DFT (PBEsol) gives HfSrO₃ (P4/mbm, No. 127) an energy difference ΔE with respect to the Cmcm phase of 9.78 meV/atom.